Computed values

Within HSE06, PbZn3TeSe2S in Pm is found to have a volume of 26 Å³/atom. Within PBE0, AsH2Rb in No. 44 is found to have a calculated band gap of 3.1 eV.